DFT results

When RePdAgIn [F-43m] (on the lattice of MnPdAgIn) is calculated with PBEsol (remark: without LO-TO splitting), the highest-frequency Γ mode without LO–TO splitting is 168 cm-1.